Crystal; Space group; Theory; Result
Sr3Ru4Ga4; I-43m; r²SCAN; "mean Bader basin volume V_Bader of Sr 19.6 Å3; mean Bader basin volume V_Bader of Ru 21.7 Å3; mean Bader basin volume V_Bader of Ga 22.3 Å3"
monoclinic K4Cm2(CO3)3F4; #5; r²SCAN; "mean Bader basin volume V_Bader of K 19.1 Å3; average Bader volume of Cm 16.6 Å3; mean Bader basin volume V_Bader of C 3.5 Å3; mean Bader basin volume V_Bader of O 15.3 Å3; mean Bader basin volume V_Bader of F 16.2 Å3"
orthorhombic Na2Ge2Se5; #33; r2SCAN+rVV10; "mean Bader basin volume V_Bader of Na 10.3 Å3; mean Bader basin volume V_Bader of Ge 15.6 Å3; mean Bader basin volume V_Bader of Se 37.0 Å3"
orthorhombic lead iron iridium oxide (Pb2FeIrO8); #65; r²SCAN; "mean Bader basin volume V_Bader of Pb 13.8 Å3; mean Bader basin volume V_Bader of Fe 8.1 Å3; mean Bader basin volume V_Bader of Ir 11.7 Å3; mean Bader basin volume V_Bader of O 12.6 Å3"
tetragonal Sr-Au-In-Al compound Sr2Au3InAl4; #115; r²SCAN; "mean Bader basin volume V_Bader of Sr 19.0 Å3; mean Bader basin volume V_Bader of Au 35.5 Å3; mean Bader basin volume V_Bader of In 27.0 Å3; mean Bader basin volume V_Bader of Al 11.8 Å3"
hexagonal La-Co-In compound La8CoIn3; #186; r²SCAN; "mean Bader basin volume V_Bader of La 28.1 Å3; mean Bader basin volume V_Bader of Co 27.4 Å3; mean Bader basin volume V_Bader of In 41.1 Å3"
La2SiO4I2; P-1; r2SCAN+rVV10; "mean Bader basin volume V_Bader of La 20.0 Å3; mean Bader basin volume V_Bader of Si 2.7 Å3; mean Bader basin volume V_Bader of O 13.8 Å3; mean Bader basin volume V_Bader of I 51.0 Å3"
tetragonal Fe-Co compound Fe3Co; #139; r²SCAN; "mean Bader basin volume V_Bader of Fe 11.3 Å3; mean Bader basin volume V_Bader of Co 12.0 Å3"
tetragonal zirconium bismuth antimonide (Zr4BiSb); #107; r²SCAN; "mean Bader basin volume V_Bader of Zr 18.6 Å3; mean Bader basin volume V_Bader of Bi 33.2 Å3; mean Bader basin volume V_Bader of Sb 32.0 Å3"
cubic Ti-Co-Ga compound TiCo4Ga; #216; r²SCAN; "mean Bader basin volume V_Bader of Ti 10.1 Å3; mean Bader basin volume V_Bader of Co 12.4 Å3; mean Bader basin volume V_Bader of Ga 14.3 Å3"
cubic Mg-Mn-Ni-Rh compound MgMnNiRh; #216; r²SCAN; "mean Bader basin volume V_Bader of Mg 5.0 Å3; mean Bader basin volume V_Bader of Mn 11.9 Å3; mean Bader basin volume V_Bader of Ni 15.9 Å3; mean Bader basin volume V_Bader of Rh 21.6 Å3"
Rb8I5Br3; R-3m; r2SCAN+rVV10; "mean Bader basin volume V_Bader of Rb 30.4 Å3; mean Bader basin volume V_Bader of I 63.0 Å3; mean Bader basin volume V_Bader of Br 51.1 Å3"
monoclinic lithium cerium yttrium telluride (Li3CeY2Te6); #12; r2SCAN+rVV10; "mean Bader basin volume V_Bader of Li 4.3 Å3; mean Bader basin volume V_Bader of Ce 22.2 Å3; mean Bader basin volume V_Bader of Y 16.4 Å3; mean Bader basin volume V_Bader of Te 47.1 Å3"
Tl2GaBr3; Immm; r2SCAN+rVV10; "mean Bader basin volume V_Bader of Tl 32.4 Å3; mean Bader basin volume V_Bader of Ga 25.0 Å3; mean Bader basin volume V_Bader of Br 37.9 Å3"
orthorhombic Sr-Ni-Rh-In compound Sr2NiRhIn4; #38; r²SCAN; "mean Bader basin volume V_Bader of Sr 19.8 Å3; mean Bader basin volume V_Bader of Ni 19.3 Å3; mean Bader basin volume V_Bader of Rh 24.6 Å3; mean Bader basin volume V_Bader of In 26.8 Å3"
orthorhombic barium strontium iron oxide (BaSrFe4O8); #36; r2SCAN+U; "mean Bader basin volume V_Bader of Ba 22.8 Å3; mean Bader basin volume V_Bader of Sr 18.5 Å3; mean Bader basin volume V_Bader of Fe 9.8 Å3; mean Bader basin volume V_Bader of O 15.9 Å3"
tetragonal calcium scandium rhodium antimonide (Ca2ScRh4Sb3); #115; r²SCAN; "mean Bader basin volume V_Bader of Ca 14.3 Å3; mean Bader basin volume V_Bader of Sc 11.6 Å3; mean Bader basin volume V_Bader of Rh 23.6 Å3; mean Bader basin volume V_Bader of Sb 24.7 Å3"
monoclinic Bi5TiNbWO15; #5; r²SCAN; "mean Bader basin volume V_Bader of Bi 18.2 Å3; mean Bader basin volume V_Bader of Ti 7.2 Å3; mean Bader basin volume V_Bader of Nb 9.2 Å3; mean Bader basin volume V_Bader of W 8.9 Å3; mean Bader basin volume V_Bader of O 13.1 Å3"
monoclinic bismuth gallium oxide (BiGaO3); #14; r²SCAN; "mean Bader basin volume V_Bader of Bi 20.3 Å3; mean Bader basin volume V_Bader of Ga 8.1 Å3; mean Bader basin volume V_Bader of O 14.3 Å3"
HfNb2Pd5Pt4; I4/mmm; r²SCAN; "mean Bader basin volume V_Bader of Hf 11.8 Å3; mean Bader basin volume V_Bader of Nb 12.4 Å3; mean Bader basin volume V_Bader of Pd 15.8 Å3; mean Bader basin volume V_Bader of Pt 17.9 Å3"
orthorhombic thallium silver sulfide (TlAgS3); #62; r2SCAN+rVV10; "mean Bader basin volume V_Bader of Tl 27.3 Å3; mean Bader basin volume V_Bader of Ag 22.1 Å3; mean Bader basin volume V_Bader of S 23.1 Å3"
monoclinic Tl2AuAsSe4; #5; r2SCAN+rVV10; "mean Bader basin volume V_Bader of Tl 31.3 Å3; mean Bader basin volume V_Bader of Au 25.0 Å3; mean Bader basin volume V_Bader of As 18.2 Å3; mean Bader basin volume V_Bader of Se 30.6 Å3"
orthorhombic scandium platinum silicide (Sc2Pt3Si5); #72; r²SCAN; "mean Bader basin volume V_Bader of Sc 11.6 Å3; mean Bader basin volume V_Bader of Pt 25.0 Å3; mean Bader basin volume V_Bader of Si 12.7 Å3"
trigonal Ca-Cu-Ga compound Ca2CuGa6; #164; r²SCAN; "mean Bader basin volume V_Bader of Ca 13.9 Å3; mean Bader basin volume V_Bader of Cu 17.1 Å3; mean Bader basin volume V_Bader of Ga 20.7 Å3"